formula & symmetry & system & theory & remark & result \\
\hline
gas-phase dissociative ionization e⁻ + P(NMe2)2 → P(NMe2) + NMe2⁺ (rearranged) + 2 e⁻ & - & - & B2GP-PLYP-D3(BJ)//ωB97X-D3(BJ) & not checked against measurements & thermodynamic energy threshold E_thr at 0 K 8.50 eV \\
the aqueous oxidation of the Ge-Ge bond of Ge(GeH3)2(OH)-GeH3 (a cluster model of germanium) by H2O2 with NH3 & - & 3 further explicit waters, etchant at 1 mol/L, its parts already together, multistep oxidation & ωB97M-V/SMD//B3LYP-D4 & this method missed its lab check & G_rel of the reactant complex (RC) at 25 °C, with the infinitely separated reactants set to zero 17.2 kJ/mol; ΔG(separated reactants → intermediate adduct) at 25 °C 38.7 kJ/mol; free energy of the second transition state (Ge–O bond forming, Ge–Ge and O–O bonds breaking, hydrogen transfer) with respect to the isolated reactants at 25 °C 108.3 kJ/mol; free energy of the product complex with respect to the isolated reactants at 25 °C -345.6 kJ/mol \\
isolated (110)-oriented GaN slab with 10 cation planes, cut from the F-43m zinc blende structure & - & 4.5 × 4.5 × 4.5 Å cell setting, 2×2 lateral supercell, uptake of 6 H2O per 57 Å² of each surface & LDA on r2SCAN+rVV10 geometries & the same calculation in r2SCAN+rVV10 missed its lab check & surface energy (mean of both faces, relative to the crystal and free H2O at 0 K) -1.4 J m⁻²; binding energy per adsorbed H2O relative to the pristine film (negative for favorable binding) -2.094 eV \\
monoclinic hafnia & P21/c, monoclinic & La substitutional on Hf (La_Hf), charge +2, spin 3/2, about C1 symmetry, nucleus: Hf with 7 O at 2.05 to 2.18 Å, 7.86 Å from the atom with the most spin & r2SCAN on HSE06 geometries & a lower, rearranged state exists & Voronoi atomic spin population ρ -0.020 electrons \\
silicon (100)-(2×1) surface with one NH2 group and one hydrogen atom per dimer and the groups lined up on one side of the row & - & band of the rock of CH3 bonded to N (mixed with the rock of CH3 bonded to C; rock of CH2 bonded to C and N; the higher in wavenumber of 2 such; 3 modes per cell) at the reacting site after the step N-H* + Hf(NEtMe)4 → N-Hf(NEtMe)3* + HNEtMe, cell area 1.2 nm² & rev-vdW-DF2 & not checked against measurements; the product may have lower forms & integrated IR absorption intensity per cell, polarised along the surface normal 8.4 km/mol \\
In-Ga-O in the amorphous phase (In:Ga at. ratio 1:2) & - & Ga atom (bonded to 4 O; 3.52 Å from the defect) at interstitial H (charge +1; as a hydroxyl; nearest metals Ga at 2.4 Å, In at 2.6 Å, In at 2.7 Å, In at 3.0 Å and Ga at 3.1 Å) & HSE06 on r2SCAN geometries & such values missed their lab check; a learned potential made the glass & ⁷¹Ga QCC (C_Q) -8.4 MHz \\
bilayer of α-In2Se3-type In2S3 (fourfold side down) on α-In2Se3-type In2S3 (fourfold side up) midway between AcBbA BcCaB and AcBbA CaAbC stacking & - & P = 4 GPa along the layer normal, ABC notation starting at the bottom, uppercase for anion sites & HSE06-D3(BJ) on r2SCAN+rVV10 geometries & not checked against measurements; a layer's own planes slip at some shifts, so it may keep its form only by symmetry; sensitive to the layer spacing, which this method didn't relax & energy (enthalpy) relative to AcBbA BcCaB stacking 70.23 meV per unit cell \\
OsAl & Pm-3m & Ir on Al's site & optB86b-vdW on r2SCAN geometries & not checked against measurements & dissolution energy of Ir with elemental bulk Ir and Al as reference states 2.08 eV \\
a free-standing (-111) film of 6 cation layers cut from monoclinic (P21/c) ZrO2 & - & with 2 H2O taken up on each face, doped with 2 Gd for Zr and 1 O vacancy per 44 Å² cell, dopants in the second cation layer & LDA on r2SCAN+rVV10 geometries & the same calculation in r2SCAN+rVV10 missed its lab check & segregation energy relative to the film center (negative if favorable) -0.274 eV per Gd \\
clean wurtzite ZnO(10-10) surface & - & etch step SF4(g) → F (on 2 Zn) + SF3 (on 1 O) (SF4 breaking its S-F bond), 1.34 nm² surface cell & rev-vdW-DF2//r2SCAN+rVV10 & not checked against measurements; the adsorbed state is a chemically bound adduct; the path starts from an adduct & binding energy of the reactant to the surface (negative if bound) -1.32 eV \\
intermediate of the gas-phase ligand exchange Rh(EtCp)(cod) + AlCl3 → Rh(cod)Cl + Al(EtCp)Cl2 & - & singlet, with both the old and the new bonds; cod: 1,5-cyclooctadiene & ωB97X-D3(BJ) & - & Al-C bond distance (bond that forms during the reaction) 2.02 Å; bond order (Mayer) of the Al–C bond formed on going from reactants to products 0.94 \\
non-crystalline GeSe & - & reaction Ge-Se + HF → Ge-F + H-Se of one molecule with one Ge-Se bond, at the bond site of the lowest-energy saddle point identified & r2SCAN on r2SCAN+rVV10 geometries & barely checked against measurements; a learned potential made the glass; probably about 0.2 eV too low, to judge by coupled cluster on molecules; the attacked bond doesn't fully break & ΔE‡ relative to the molecule's lowest minimum beside the bond 0.57 eV \\
3C-silicon carbide & - & Mn substitutional on Si (Mn_Si), N↑ − N↓ equivalent to 2 μB at q = +1 and 3 μB at q = 0 & HISS + one-dimensional multiphonon theory with HSE06 coupling & other routes probably dominate; such values missed their lab check badly, and real capture can be far faster & hole capture cross section by direct multiphonon emission at 300 K for the defect in charge state 0 2.1e-19 cm² \\
amorphous SiO2 with 2.1 OSiMe3 and 2.1 OH per nm² & - & surface C atom (bonded to 3 H, and to C of the adsorbate; 1.2 Å above the adsorbate-free surface's top heavy atom) beside reacted benzaldehyde (turned into C8H9O (with CH3 from the slab, on Si)), coverage 0.69 per nm² & PBEsol ΔSCF on r2SCAN+rVV10 geometries & its lab check passed, but had no case like this; one small patch, and a learned potential made the glass; the surface is metastable, as it has a lower form; other products may be lower & C 1s core-level binding energy (CLBE, from the surface's pre-adsorption vacuum level, aligned to one measured peak) 289.75 eV \\
In-Zn-O in the amorphous phase (In:Zn at. ratio 1:3) & - & Zn atom (bonded to 5 O; 3.10 Å from the defect) at an O vacancy holding one H (charge -1; as H on metal; the missing O was bonded to 1 In and 3 Zn; nearest metals Zn at 1.9 Å, Zn at 2.0 Å, Zn at 2.1 Å, In at 2.2 Å and Zn at 3.1 Å) & HSE06 on r2SCAN geometries & such values missed their lab check; a learned potential made the glass; it may ionize in a larger cell; metals trap two of the electrons, and in HSE06 such forms are almost never as stable as charge +1 & ⁶⁷Zn quadrupolar coupling constant C_Q -29.8 MHz \\
t-phase HfO2 (P42/nmc) with 6.25% Sr (cation-site basis) and 3.12% compensating O vacancies (O-site basis) & - & epitaxially strained to the (001) plane of the polar phase at 0% biaxial strain, in its own lowest-energy orientation, single Hf30Sr2O62 SQS & r2SCAN & the same calculation in r2SCAN+rVV10 missed its lab check; the tetragonal cell is distorted, and is tetragonal only on average & energy above the polar Pca2_1 film 2.0 meV per formula unit \\
aluminum nitride (AlN) & - & C substitutional on Al (C_Al), N↑ − N↓ equivalent to 1 μB at q = 0 and 0 μB at q = -1 & DD-r2SCAN & such values missed their lab check & PL band width W(0 K) for hole capture by the -1 state 0.86 eV \\
In-Zn-O in the amorphous phase (In:Zn at. ratio 5:1) & - & O atom (bonded to 3 In and 1 Zn; 3.02 Å from the defect) at an O vacancy holding one H (charge +1; as H on metal; the missing O was bonded to 2 In and 1 Zn; nearest metals Zn at 1.9 Å, In at 2.2 Å, In at 2.6 Å, Zn at 2.7 Å and In at 3.3 Å) & HSE06 on r2SCAN geometries & such values missed their lab check; a learned potential made the glass; includes a lasting rearrangement of the glass & C_Q(¹⁷O) 2.87 MHz \\
tetragonal (P42/nmc) ZrO2 with Ge on 3.12% of the cation sites and Ce on 3.12% of the cation sites & - & stress-free, one quasi-random Zr30GeCeO64 cell & LDA & not checked against measurements & smallest pseudocubic lattice constant 5.047 Å; intermediate axis length of the pseudocubic unit cell 5.047 Å; long-axis lattice parameter of the pseudocubic cell 5.086 Å \\
second intermediate along the pathway by which HCl breaks the Ge–O bond of Ge(OGeH3)2(OH)-OGeH3 (a cluster representing GeO2) in water & - & 3 further explicit waters, etchant at 1 mol/L, its parts already together, associative path; at this point: adduct & B3LYP-D4/C-PCM & - & Ge–O_LG distance (LG: leaving group) 1.985 Å; new Ge–Cl bond length 2.358 Å; bond angle between the newly attached and departing groups 177 ° \\
Mo(110), with half a layer of O in threefold hollows (2×1) & - & P atom (in C4H10O3P; bonded to 3 O and C) of reacted BuPO3H2 (split into C4H10O3P (on Mo) and H (on O)), coverage 0.55 per nm² & r2SCAN+rVV10 & other products may be lower & minimum P–O bond length 1.53 Å; longest P–O bond 1.57 Å; r(P-C) 1.77 Å; height above the topmost non-hydrogen atom of the adsorbate-free surface 1.7 Å \\
Co & P63/mmc & in shear on (11-20) along [0001], other stresses relaxed & PBEsol & - & shear-induced dilatation at 1.4% shear strain 0.0 %; shear-induced dilatation at 3.5% shear strain 0.0 %; shear-induced dilatation at 7% shear strain 0.2 %; shear-induced dilatation at 10.5% shear strain 0.5 % \\
SiO2 on polar Al0.25Ga0.75N surfaces & - & Ga dangling bond (backed by three N) with Si in place of the Ga (charge 0; 0.5 Å into the Al0.25Ga0.75N from the interface at the metal face (0001) of Al0.25Ga0.75N; nearest its centre are Si at 0.0 Å, N at 1.9 Å and N at 1.9 Å) in a stack & PBEsol on HSE06 geometries & atoms' shifts narrowly missed their lab check; one small model of the interface & change in initial-state O 1s binding energy caused by the defect at one atom 3.5 Å from its centre 0.03 eV; change in initial-state N 1s binding energy caused by the defect at one atom 3.6 Å from its centre -0.02 eV \\
polar orthorhombic (Pca21) Hf0.5Zr0.5O2 with Ba on 6.25% of the cation sites and compensating vacancies on 3.12% of the O sites & - & (001) film at -2% biaxial strain, one quasi-random Hf15Zr15Ba2O62 cell, uniform polarization reversal with oxygen crossing the cation planes, through Pbcm & PBEsol & the same calculation in r2SCAN+rVV10 missed its lab check; real films switch at far lower fields & forward intrinsic coercive field (maximum-slope estimate from the switching path) 16.1 MV/cm; theoretical intrinsic coercivity from the steepest slope of the polarization-reversal path, backward 18.0 MV/cm \\